Computed values

When Ca2IrSn8 in P4/mmm is calculated with r2SCAN, the colour CIELAB (L*) is 87, the colour CIELAB (a*) is -1, the colour CIELAB (b*) is 5 and the colour CIELAB (C*) is 5. When Be₃LaP₃ in No. 62 is calculated with r2SCAN, the colour CIELAB (L*) is 68, the colour CIELAB (a*) is 0.00, the colour CIELAB (b*) is -5 and the colour CIELAB (C*) is 5. We ran r2SCAN on Ge₃InLa₂Pd₄ in No. 115 and found that its colour CIELAB (L*) is 76, its colour CIELAB (a*) is -2, its colour CIELAB (b*) is 12 and its colour CIELAB (C*) is 12. When AuPt₂Sc in No. 119 is calculated with r2SCAN, the colour CIELAB (L*) is 77, the colour CIELAB (a*) is -1, the colour CIELAB (b*) is -2 and the colour CIELAB (C*) is 3.